First-principles data

We ran one-shot HSE06 on r²SCAN+rVV10 orbitals and geometries on a free-standing (011) film of 8 cation layers cut from polar orthorhombic (Pca21) ZrO2 (polar axis c, at +1.5% biaxial strain, bare, faces named by its polarization as cut) (remark: not checked against measurements; the film left that phase as it relaxed, and what it became depends on the search) and found that its slab excess energy over the equally strained bulk, divided by the combined area of both faces is 1.182 J m⁻² and its energy relative to the unstrained bulk monoclinic (P21/c) phase is 440.1 meV per cation. When a Pbcn HfO₂ (111) slab in vacuum (5 cation layers) (Miller indices referred to a 4.9 × 5.7 × 5.2 Å cell, under -1.5% biaxial strain, clean surfaces) is calculated with r²SCAN on r²SCAN+rVV10 geometries (remark: not checked against measurements; the film left that phase as it relaxed, and what it became depends on the search), the slab excess energy over the equally strained bulk, divided by the combined area of both faces is 1.261 J m⁻², the energy relative to the unstrained bulk monoclinic (P21/c) phase is 483.8 meV per cation and the magnitude of the vacuum-level step across the film is 0.00 eV.